[DFT-LDA] Pt3S2Se4 (Cm): mean density of states in a window of roughly ±0.4 eV centred on E_F = 0.204 states/eV per atom
[MS1] ordered TiS1.25Te0.75 (P3m1), uniaxially strained by +1.2% along [11-20]: mean density of states in a window of roughly ±0.4 eV centred on E_F = 0.438 states/eV per atom
[DFT-LDA] CuSe (C2/m) (remark: doubtful: it relaxed to a cell whose proportions differ from the given one's by over 8%): mean density of states in a window of roughly ±0.4 eV centred on E_F = 0.484 states/eV per atom
[DFT (PBEsol)] La4NiIr3 (Pm): mean density of states in a window of roughly ±0.4 eV centred on E_F = 0.951 states/eV per atom, Hill shear modulus = 13.25 GPa, Hill-averaged Young's modulus = 36.27 GPa, max. Γ phonon freq. (computed cell) = 273.8 1/cm, mixing energy relative to LaIr and LaNi in the R-3m structure = -19.94 meV per atom, Poisson's ratio ν_H in the Hill approximation = 0.369
[TM] ordered ScNbSn0.5Ge0.5 (Imma): mean density of states in a window of roughly ±0.4 eV centred on E_F = 0.764 states/eV per atom
[DFT (PBEsol)] Ta5Ag (P2/m): mean density of states in a window of roughly ±0.4 eV centred on E_F = 0.982 states/eV per atom, max. Γ phonon freq. (computed cell) = 184.8 1/cm
[r2SCAN meta-GGA] CaYIr3Rh (R3m): mean density of states in a window of roughly ±0.4 eV centred on E_F = 0.726 states/eV per atom, max. Γ phonon freq. (computed cell) = 233.5 1/cm, mixing energy relative to CaYIr4 and CaYRh4 in the F-43m structure = -8.568 meV per atom
[r2SCAN meta-GGA] WAlO4 (P21/c): mean density of states in a window of roughly ±0.4 eV centred on E_F = 0.458 states/eV per atom
[AM05] CsCoS2 (Immm): mean density of states in a window of roughly ±0.4 eV centred on E_F = 0.967 states/eV per atom, spin polarization around the Fermi energy = -10.21 %, highest spin moment of any atom = 0.683 μ_B
[PBEsol+SOC] TiMnAl2 (P4/mmm): mean density of states in a window of roughly ±0.4 eV centred on E_F = 0.751 states/eV per atom, highest spin moment of any atom = 2.253 μ_B, maximum absolute local orbital moment = 0.024 μ_B
[r2SCAN-L] ordered Cd0.75Hg0.25SbAs (R3m): mean density of states in a window of roughly ±0.4 eV centred on E_F = 0.384 states/eV per atom
[r2SCAN meta-GGA] TaMo2N3 (R32): mean density of states in a window of roughly ±0.4 eV centred on E_F = 0.499 states/eV per atom, max. Γ phonon freq. (computed cell) = 554.6 1/cm, mixing energy relative to MoN and TaN in the P-6m2 structure = -3.785 meV per atom
[r2SCAN-L] B3AlN3As (Pm): mean density of states in a window of roughly ±0.4 eV centred on E_F = 0.149 states/eV per atom
[BLYP] MoW2Ru3Ni6 (C2/m): mean density of states in a window of roughly ±0.4 eV centred on E_F = 0.833 states/eV per atom
[MS-B86bl] SrZnHgAl2 (Cmcm): mean density of states in a window of roughly ±0.4 eV centred on E_F = 0.363 states/eV per atom, mixing energy relative to SrZn2Al2 and SrHg2Al2 in the I4/mmm structure = -9.447 meV per atom
[DFT (PBEsol)] Cd2SnS3 (Immm): mean density of states in a window of roughly ±0.4 eV centred on E_F = 0.127 states/eV per atom, Hill shear modulus = 32.02 GPa, Hill-averaged Young's modulus = 83.77 GPa, max. Γ phonon freq. (computed cell) = 243.9 1/cm, Poisson's ratio ν_H in the Hill approximation = 0.308, longitudinal acoustic velocity (polycrystalline average) = 4.460 km s⁻¹
[DFT-LDA] MnPb2 (I4/mcm) (remark: not the ground state): mean density of states in a window of roughly ±0.4 eV centred on E_F = 0.855 states/eV per atom, spin polarization around the Fermi energy = -36.65 %, highest spin moment of any atom = 3.441 μ_B, Hill shear modulus = 27.95 GPa, Hill-averaged Young's modulus = 70.98 GPa, elastic constant C11 = 88.73 GPa
[DFT (PBEsol)] Hf3Nb5Ru4 (I4/mmm), uniaxially strained by -2% along [001]: mean density of states in a window of roughly ±0.4 eV centred on E_F = 0.825 states/eV per atom, total energy per atom referenced to zero strain = 3.529 meV per atom, uniaxial normal stress (compression negative) = -3.165 GPa
[optB86b-vdW] Ir5Co (P4/mmm): mean density of states in a window of roughly ±0.4 eV centred on E_F = 1.068 states/eV per atom, highest spin moment of any atom = 1.091 μ_B
[HSE06 hybrid DFT] CuPbSeTe (Pmc21), on the lattice of SnPbSeTe: mean density of states in a window of roughly ±0.4 eV centred on E_F = 0.659 states/eV per atom
[r2SCAN meta-GGA] SrMg (Pmma): mean density of states in a window of roughly ±0.4 eV centred on E_F = 0.862 states/eV per atom, max. Γ phonon freq. (computed cell) = 171.3 1/cm
[DFT (PBEsol)] ordered LaAgZn0.5Hg0.5Ga2 (C222): mean density of states in a window of roughly ±0.4 eV centred on E_F = 0.410 states/eV per atom, max. Γ phonon freq. (computed cell) = 239.1 1/cm, mixing energy relative to LaAgZnGa2 and LaAgHgGa2 in the I-4m2 structure = -2.801 meV per atom
[HSE03] In5N2PSb2 (Cm): mean density of states in a window of roughly ±0.4 eV centred on E_F = 0.081 states/eV per atom
[r2SCAN+rVV10] Sn7Ge6Pb3 (Pm): mean density of states in a window of roughly ±0.4 eV centred on E_F = 0.095 states/eV per atom
[HSE06 hybrid DFT] Pt2Pd3Li (P4/mmm): mean density of states in a window of roughly ±0.4 eV centred on E_F = 0.792 states/eV per atom
[r2SCAN+SOC] Pd2B (Pnnm): mean density of states in a window of roughly ±0.4 eV centred on E_F = 0.258 states/eV per atom
[r2SCAN meta-GGA] ScInTe2 (C2/m): mean density of states in a window of roughly ±0.4 eV centred on E_F = 0.331 states/eV per atom
[DFT-LDA] Al2InP3 (P6322), (10-10) biaxial strain, ε_∥ = -3.6%, ε_⊥ = 0: mean density of states in a window of roughly ±0.4 eV centred on E_F = 0.269 states/eV per atom
[r2SCAN+rVV10] FeNi5 (P2/m): mean density of states in a window of roughly ±0.4 eV centred on E_F = 0.750 states/eV per atom, spin polarization around the Fermi energy = -64.44 %, highest spin moment of any atom = 3.151 μ_B
[DFT (PBEsol)] Ti2TaVMn (Fmm2): mean density of states in a window of roughly ±0.4 eV centred on E_F = 1.530 states/eV per atom, spin polarization around the Fermi energy = -2.17 %, max. Γ phonon freq. (computed cell) = 297.5 1/cm, highest spin moment of any atom = 0.137 μ_B
[DFT (PBEsol)] La2MnCo3Ge4 (C222) (remark: doubtful): mean density of states in a window of roughly ±0.4 eV centred on E_F = 0.759 states/eV per atom, spin polarization around the Fermi energy = -14.20 %, Hill shear modulus = 61.88 GPa, Hill-averaged Young's modulus = 157.0 GPa, max. Γ phonon freq. (computed cell) = 299.6 1/cm, highest spin moment of any atom = 1.796 μ_B
[HSE06 hybrid DFT] Mg2CdSc6Zn3 (Cmmm): mean density of states in a window of roughly ±0.4 eV centred on E_F = 0.621 states/eV per atom, mixing energy relative to MgSc2Zn and CdSc2Zn in the P4/mmm structure = -3.090 meV per atom